Calculated properties

[DFT (r2SCAN)] CaEuAl8 (space group Cmmm, orthorhombic): magnetic moment = 0.7 μB per atom
[MS2] TaV2MoS6 (space group R3, rhombohedral) (remark: not the ground state; doubtful): magnetic moment = 0.3 μB per atom
[DFT (PBEsol)] MnFe3N (space group P4/mmm, tetragonal), +2.25% shear deformation between [001] and [110]: magnetic moment = 1.7 μB per atom
[DFT (PBE)] MnVO4 (space group Pmn21, orthorhombic), +2.25% shear deformation between [100] and [001]: magnetic moment = 0.7 μB per atom
[DFT (PBE)] TiV2NbO8 (space group Cmm2, orthorhombic), ε = -3% along [001], all other strain components zero: magnetic moment = 0.2 μB per atom
[hybrid DFT (HSE06)] Bi2MnAlO6 (space group P4/mmm, tetragonal), under 8 GPa (remark: doubtful): magnetic moment = 0.4 μB per atom
[DFT (PBEsol)] NiO8F2, 2D form: magnetic moment = 0.2 μB per atom
[r²SCAN+rVV10] Co10Rh5Ni (space group Pm): magnetic moment = 1.5 μB per atom
[DFT-LDA] PtVSi (space group P63/mmc, hexagonal): magnetic moment = 0.0 μB per atom
[DFT (PBE)] Fe4CoGeC2 (space group I4/mcm): magnetic moment = 0.6 μB per atom
[AM05] MnFeCo3Ni3 (space group P4mm, tetragonal): magnetic moment = 1.3 μB per atom
[DFT (r2SCAN)] MnFeNi6 (space group Fm-3m, cubic): magnetic moment = 1.3 μB per atom